First-principles data

K2AlInTe4 (space group I-42m) was studied in r²SCAN (remark: doubtful: it includes the strain energy of another functional's geometry), where its mixing energy relative to KAlTe2 and KInTe2 in the I4/mcm structure equals 2.860 meV atom⁻¹.